Within vdW-DF, HfSSe$_{3}$Ta in Cm, monoclinic (remark: doubtful: it includes the strain energy of another functional's geometry) is found to have an E$_{f}$ of -1.1 eV atom⁻¹.
The (11-20) surface of Cd2Zn3S3Te2 in R3m (4.2 Å film) was studied in PET-OMat-S (machine-learned potential), where its specific surface energy equals 0.1 J m-2.
The (100) facet of β-gallium(III) oxide in C2/m, monoclinic (11.9 Å film) was studied in PW91 (remark: doubtful: it includes the strain energy of another functional's geometry), where its specific surface energy equals 0.5 J m-2.
A neutral O vacancy (site 6 of 6) in Zn3In2O6 in R3m (33-atom cell, from the pure elements) was studied in PBE+D3(BJ) (remark: doubtful: it includes the strain energy of another functional's geometry), where its ΔE$_{f}$ equals 4.0 eV.